Simulation summary

Crystal; Space group; Case; Functional; Remark; Result
Zr(CH3NCH2)(N(CH3)2) adsorbed on Al-terminated D023-ZrAl3(110); -; -; r2SCAN+rVV10//rev-vdW-DF2; the same calculation in rev-vdW-DF2 missed its lab check; ΔE_form (ref. Zr(s), CH4(g), NH3(g), H2(g)) 1.67 eV
clean platinum (111) surface; -; ordered monolayer of the alcohol C4H10O (R-OH → RO* + ½ H2, R = butyl); rev-vdW-DF2; this kind of calculation missed its lab check; optimal packing density among 3.75, 4.28 and 5 (lowest energy per molecule) 3.75 molecules/nm²
cubic BAs; F-43m; Au on B's site at the As core of the 90° Shockley partial, Burgers vector 1/6⟨112⟩, line along ⟨110⟩, glide plane (111), core structure: glide set, with the double-period reconstruction, one defect per 13.5 Å of line; HSE06 on r2SCAN geometries; "the same calculation in r2SCAN missed its lab check in Si; the core shifts or is rebuilt, so it depends on the defects' spacing; includes the potential of a charged line, which depends on the cell"; "E_bind to the dislocation, positive when bound, EF at 46% of Eg from the valence band maximum, q_core = -2 and q_bulk = -1 3.50 eV; dislocation binding energy of the defect with charge -2, positive if attractive 4.01 eV"
V_O near the SiO2/4H-SiC interface, polar (0001) and (000-1) faces; -; 5.6 Å into the amorphous SiO2 from interface 2, the C face, (000-1), of 4H-SiC against SiO2, total charge 0, reaction: Si-Si + a free H atom → Si• + H-Si, or a bridge of H; HSE06 + transition-state theory with a kT/h prefactor; "one path at one site in one model; not checked against measurements"; "log₁₀ of the forward reaction rate (s⁻¹) including zero-point energy at 125 °C 10.6; log₁₀ of the forward reaction rate (s⁻¹) including zero-point energy at 400 °C 11.8; decadic logarithm of the ZPVE-corrected rate constant of the reverse reaction in s⁻¹ at 125 °C 0.0; decadic logarithm of the ZPVE-corrected rate constant of the reverse reaction in s⁻¹ at 400 °C 5.5"
cubic NiSi2; Fm-3m; dissolved Rh, rich limits from the elemental reference phases or the onset of spontaneous vacancy formation, neglecting secondary compound phases; RPBE on r2SCAN geometries; not checked against measurements; "activation energy for interstitial diffusion at equilibrium under Ni-rich conditions, referenced to the most stable site 3.86 eV; activation energy for interstitial diffusion at equilibrium under Si-rich conditions, referenced to the most stable site 4.18 eV"
cation-codoped polar orthorhombic HfO2 containing Sr (3.12% of cation sites) and Mo (3.12% of cation sites); -; no applied stress, one SQS realization with cell contents Hf30SrMoO64; HSE06 on r2SCAN+rVV10 geometries; not checked against measurements; computed bandgap (counting any defect levels) 2.99 eV
antipolar Pbca phase of HfO2 with Sc and Mo substituted on 6.25% and 3.12% of the cation sites, respectively; -; no applied stress, one SQS realization with cell contents Hf29Sc2MoO64; r2SCAN+rVV10; -; "ECN(Sc) 6.8; mean bond length of scandium atoms 2.163 Å; ECN(Hf) 6.8; mean bond length of hafnium atoms 2.131 Å; ECN(Mo) 6.5; mean bond length of molybdenum atoms 1.979 Å"
Zn4SeS3; P-43m; P on S's site, an ordered alloy; DD-RSH-CAM; this method missed its lab check; "charge-state transition level (0/-1) referenced to the VBM 1.19 eV; charge-state transition level (0/-1) under the CBM 2.52 eV"
non-crystalline In–Ga–Zn oxide with [In]:[Ga]:[Zn] = 1:3:2; -; "O atom (bonded to 3 Ga; 2.87 Å from the defect) at interstitial H (charge +1; as a hydroxyl; nearest metals Ga at 2.4 Å, In at 2.6 Å, Ga at 2.7 Å, Zn at 2.9 Å and Ga at 3.2 Å)"; HSE06 on r2SCAN geometries; "such values missed their lab check; a learned potential made the glass"; ¹⁷O quadrupole coupling constant (C_Q) 5.82 MHz
FE Hf0.5Zr0.5O2(111) (Pca2_1) between (111)-oriented platinum plates with no voltage across them; -; film 8 cation planes thick, ordered alloying, fcc Pt at the film's in-plane lattice constant, sharp monodomain, cubic fluorite reference for P, at the film–Pt interface P points toward; r2SCAN+rVV10; "not checked against measurements; an electrode reconstructed"; "interfacial O–Pt contact density (O in the film, Pt in the electrode) 4.4 per nm²; length of the shortest contact between oxygen in the film and platinum in the electrode 2.07 Å; mean contact distance between the film's oxygen and the electrode's platinum atoms 2.07 Å; interfacial Hf–Pt contact density (Hf in the film, Pt in the electrode) 13.3 per nm²; length of the shortest contact between hafnium in the film and platinum in the electrode 2.87 Å; mean contact distance between the film's hafnium and the electrode's platinum atoms 3.28 Å"
conversion of the ring species cyclo[CCHCHCHCH]* to cyclo[CCCHCHCH]* with release of H* onto Hf/N-terminated HfN(100); -; -; harmonic transition-state theory on RPBE//rev-vdW-DF2; -; "log10 of the forward rate constant in s⁻¹ at 200 °C -4.3; log10 of the forward rate constant in s⁻¹ at 300 °C -1.4; log10 of the forward rate constant in s⁻¹ at 400 °C 0.7; log10 of the reverse reaction rate per site in s⁻¹ at unit coverages and 300 °C 2.8"
hydroxylated w-ZnO(0001) with a bridging OH coverage of 5.6 nm⁻²; -; "O atom (in C2H5OZn; bonded to C and Zn, and to Zn of the surface) of the adsorbed product of the step O-ZnEt* + H2O2 → O-Zn(OEt)* + H2O (earlier: ZnEt2 binds at O-H and loses Et as C2H6), at a coverage of 0.92/nm²"; r2SCAN ΔSCF on r2SCAN+rVV10 geometries; "its lab check passed, but had no case like this; the slab has an unscreened polarization field; the product may have lower forms"; ΔBE_final(O 1s) vs. substrate peak 0.85 eV
near-interface V_O in a Hf0.5Zr0.5O2/SiO2/Si(001) heterostructure; -; 1.0 Å into amorphous SiO2 from interface 4, the lower (001) face of Si against SiO2, site bonded to 2 Si; HISS; "one site in one model; one charge is only metastable; the same calculation in HSE06 missed its lab check"; ε(+1/0) − E_VBM, Si -0.81 eV
antipolar orthorhombic (Pbca) HfO2 with Ca on 3.12% of the cation sites and W on 3.12% of the cation sites; -; stress-free, one quasi-random Hf30CaWO64 cell; PBEsol; not checked against measurements; "shortest lattice parameter of the pseudocubic cell 4.995 Å; intermediate pseudocubic lattice parameter 5.052 Å; max(apc, bpc, cpc) 5.219 Å"
gas-phase ligand-exchange reaction Hf(CH3O)(CH3)3 + Al(CH3)3 → Hf(CH3)4 + Al(CH3O)(CH3)2; -; -; collision-limit rate theory on ωB97M-V//ωB97X-D3(BJ); "not checked against measurements; no saddle was found, and the real rate may be far lower"; "base-10 logarithm of an upper limit to the limiting high-pressure rate constant k∞ in cm³ molecule⁻¹ s⁻¹ at 100 °C -17.4; base-10 logarithm of an upper limit to the limiting high-pressure rate constant k∞ in cm³ molecule⁻¹ s⁻¹ at 200 °C -15.7; base-10 logarithm of an upper limit to the limiting high-pressure rate constant k∞ in cm³ molecule⁻¹ s⁻¹ at 300 °C -14.5; base-10 logarithm of an upper limit to the limiting high-pressure rate constant k∞ in cm³ molecule⁻¹ s⁻¹ at 400 °C -13.7"
amorphous Ga-Zn mixed oxide with a molar Ga-to-Zn ratio of 2:1; -; "O atom (bonded to 2 Ga and 1 Zn; 2.80 Å from the defect) at an O vacancy (charge +2; the missing O was bonded to 3 Ga and 1 Zn; nearest metals Ga at 2.4 Å, Ga at 2.4 Å, Ga at 2.5 Å, Zn at 2.7 Å and Zn at 3.0 Å)"; HSE06 on r2SCAN geometries; "such values missed their lab check; a learned potential made the glass; includes a lasting rearrangement of the glass"; ¹⁷O quadrupole coupling constant (C_Q) 7.20 MHz
single Mn adatom on the Ti(0001) surface; -; -; transition-state theory on PBEsol; "the same calculation in r2SCAN+rVV10 missed its lab check on barriers; the program warned about an electronic state; functionals disagree on its spin; the prefactor is assumed, and may be tenfold off"; "exchange rate per path with a surface atom at 25 °C 370 s⁻¹; exchange rate per path with a surface atom at 100 °C 41000 s⁻¹; exchange rate per path with a surface atom at 250 °C 8.6e+06 s⁻¹; exchange rate per path with a surface atom at 400 °C 1.7e+08 s⁻¹"
W(C6H6)2 on Si-terminated tetragonal WSi2(112); -; -; RPBE//rev-vdW-DF2; the same calculation in rev-vdW-DF2 missed its lab check; E_ads (negative if bound) 0.08 eV
single-atom Al adsorbate on the S face of unsupported Janus 2H WSSe monolayer; -; -; dielectric-dependent range-separated hybrid r2SCAN; "depends on the cell's size; a charge is only barely stable; such values missed their lab check"; "charge-state transition level (0/-1) referenced to the VBM 2.75 eV; charge-state transition level (0/-1) under the CBM 0.01 eV; (0/-1) transition level referenced to vacuum -3.36 eV"
dissociation of Si(CH3)3(OC(CH3)(CHC(CH3)(O)))* into acac* and Si(CH3)3* on the Co(0001) surface; -; acac: acetylacetonate; optB88-vdW//rev-vdW-DF2; not checked against measurements; energy change of the surface reaction, each species adsorbed on its own 0.18 eV
4H-SiC(0001) with 1 ML H (one per top Si); -; reaction Si-H* + AlMe3 → Si-AlMe2* + CH4 (ligand exchange on a hydrogen-ended surface), calculated in a cell of 0.98 square nanometers; r2SCAN+rVV10; on the hexagonally stacked one of this polytype's two terraces; "saddle-point distance R(H···C) of the bond formed in the reaction 1.57 Å; saddle-point distance R(Al···Si) of the bond formed in the reaction 2.95 Å; saddle-point distance R(Si···H) of the bond broken in the reaction 1.97 Å; saddle-point distance R(Al···C) of the bond broken in the reaction 2.09 Å; imaginary wavenumber of the transition state (lower limit) 1228 1/cm"
amorphous In-Ga oxide (In:Ga = 1:1); -; "In atom (bonded to 6 O; 3.79 Å from the defect) at an O vacancy with one H 3.2 Å away (charge -1; as H on metal; the missing O was bonded to 1 In and 2 Ga; the metals nearest to the vacant site are In at 1.7 Å, Ga at 1.7 Å, Ga at 2.2 Å, Ga at 2.6 Å and Ga at 3.5 Å)"; HSE06 on r2SCAN geometries; "such values missed their lab check, which had only other elements; a learned potential made the glass; metals trap two of the electrons, and in HSE06 such forms are almost never as stable as charge +1; includes a lasting rearrangement of the glass"; quadrupole coupling constant C_Q of ¹¹⁵In 102 MHz
Cl abstraction from adsorbed SiCl3N(C(CH3)(NCH(CH3)2))(CH(CH3)2) to give adsorbed SiCl2N(C(CH3)(NCH(CH3)2))(CH(CH3)2) and adsorbed Cl on the Ni/Si-terminated NiSi(010) surface (axes b < a < c); -; -; harmonic transition-state theory on r2SCAN+rVV10//rev-vdW-DF2; "the same calculation in rev-vdW-DF2 missed its lab check on barriers; a lower, chelated state may have been missed"; "log10 of the forward rate constant in s⁻¹ at 200 °C 5.7; log10 of the forward rate constant in s⁻¹ at 300 °C 6.9; log10 of the forward rate constant in s⁻¹ at 400 °C 7.7"
N on O's site near the interface of amorphous Al2O3 on amorphous InGa3Zn2O8; -; 1.8 Å into the amorphous Al2O3 from interface 1, at a site bonded to 2 Al + 1 Ga; HISS; "one site in one model; includes a wider rearrangement of the stack; not converged with the cell's size; the same calculation in HSE06 missed its lab check"; trap energy ET − EV for the +3/+2 transition, with respect to the a-InGa3Zn2O8 valence band 1.58 eV
O vacancy with added N near the amorphous Al2O3/amorphous InGaZn4O7 interface; -; distance from interface 1 into the amorphous Al2O3: 0.2 Å; HSE06; "one site in one model; the passivant doesn't stay bonded at the defect"; "net spin magnetic moment in charge state +5 0.00 μ_B; d(N–O), shortest bond of the N atom, q = +5 1.224 Å; intrinsic atomic orbital charge, N atom, q = +5 0.37 e"
baddeleyite-type HfO2; -; complex of a Cu interstitial and a S dopant on an O site, charge 0, spin 1/2, on the O site with 3 Hf at a mean 2.08 Å, about C1 symmetry, nucleus: S with 1 Cu at 2.20 Å and 3 Hf at 2.42 to 2.54 Å, part of the defect, 2.2 Å from the atom with the most spin; DD-PBE0 on HSE06 geometries; "this charge is never the stable one; the isotropic part lacks core polarization"; "³³S hfcc a_iso 2.54 MHz; uniaxial hyperfine constant (A∥ − a)/2 of sulfur-33 0.78 MHz"
anatase (TiO2); -; diffusion of interstitial Br, path: the lowest for long-range travel, charge +1; PBEsol; not checked against measurements; "migration barrier Em 1.08 eV; activation volume for migration (positive when the barrier increases with pressure) 1.6 Å³; ∂Em/∂ε_biax in the (001) plane, tensile strain positive -110 meV/%; minimum strain derivative of the migration barrier over orientations, uniaxial stress along [100] (tensile strain positive) -176 meV/%; max. dE_m/dε over orientations (uniaxial stress ∥ [100], tensile ε > 0) 84 meV/%"
wurtzite AlN co-doped with Be (16.7% of cation sites) and Ti (16.7% of cation sites); -; no applied stress, one SQS realization with cell contents Al32Be8Ti8N48; HSE06 on r2SCAN+rVV10 geometries; this method missed its lab check; computed bandgap (counting any defect levels) 3.04 eV
hexagonal TaB2; P6/mmm; diffusion of interstitial Sn; RPBE on r2SCAN geometries; not checked against measurements; "activation energy for migration within the (001) plane 2.03 eV; formation energy of the highest transition state for Sn migration, referenced to bulk Sn 14.99 eV; energy of the true interstitial relative to the lowest-energy configuration, in which it occupies a host site 1.19 eV; diffusion barrier between interstitial sites, excluding paths that rest on a host atom's site 3.75 eV"
non-crystalline In–Ga–Zn oxide with [In]:[Ga]:[Zn] = 4:2:3; -; "In atom (with a share of the trapped electrons; neighbours O at 2.10, 2.22, 2.24, 2.37 and 2.45 Å; nearest metal In at 2.82 Å; 2.13 Å from the defect) at an O vacancy holding one H (charge -1; as H on metal; the missing O was bonded to 2 In and 2 Zn; nearest metals In at 1.7 Å, In at 2.1 Å, Zn at 2.3 Å, Zn at 2.3 Å and In at 3.2 Å)"; HSE06 ΔSCF on r2SCAN geometries; "not checked against measurements; a learned potential made the glass; metals trap two of the electrons, and in HSE06 such forms are almost never as stable as charge +1; without the cell's charged background, about 0.2 eV higher per unit of positive charge"; ΔBE(In 3d) relative to the In mean in the defect-free film -0.26 eV
(110) surface of CuCl; -; reaction Cu(OiPr)* → Cu vacancy + Cu(OiPr)(g) at a top Cu atom (originally bonded to 3 Cl), simulation cell with a 1.60 nm² cross-section parallel to the surface; HSE06-D3(BJ)//r2SCAN+rVV10; "not checked against measurements; the whole slab distorted, so it may not be the real surface"; energy cost of releasing the etch product from the surface into the gas phase 3.39 eV
InP (space group F-43m) doped with 6.1×10²⁰ cm⁻³ Ga occupying 3.12% of the In sublattice; -; periodic impurity array (q = 0), undoped r2SCAN+rVV10 latt. params., w/o SOC; r²SCAN; not checked against measurements; "change in VBM energy due to doping, with the host atom cores as reference -0.007 eV; spectral weight retained by the valence band edge 99 %; proportion of the VBM wavefunction residing on Ga 0.5 %; change in CBM energy due to doping, with the host atom cores as reference -0.031 eV; conduction-band-edge spectral weight after doping 99 %; Ga character at the bottom of the conduction band 2.1 %"